MgMn2Se4 [No. 227] was studied in DFT-LDA, where its magnetic moment equals 0.60 μB per atom.

Within DFT-LDA, WVSe2Te2 [No. 187] (on the lattice of WMoSe2Te2) is found to have a magnetic moment of 0.12 μB per atom.

ordered Ba0.8Ca0.2CrO3 [No. 83] was studied in PBE+U, where its magnetic moment equals 0.40 μB per atom.

Within r2SCAN meta-GGA, FeCo6Pt7 [No. 123] (at 10 GPa) is found to have a magnetic moment of 1.30 μB per atom.

A two-dimensional crystal of ZrVS4 was studied in DFT (PBE), where its magnetic moment equals 0.16 μB per atom.

Within WC, VGa3 [No. 223] (remark: not the ground state) is found to have a magnetic moment of 0.48 μB per atom.

CoFe [No. 74] was studied in r2SCAN+rVV10, where its magnetic moment equals 2.29 μB per atom. As measured, CoFe (CuZn type, Pm-3m) has a saturation moment per atom of 2.35 μB (0 K, ordered state).

hcp Co [P63/mmc] (-0.8% biaxial strain in the (0001) plane) was studied in DFT (PBEsol), where its magnetic moment equals 1.58 μB per atom. In experiments on unstrained Co (P63/mmc), the saturation moment per atom is 1.72 μB (bulk).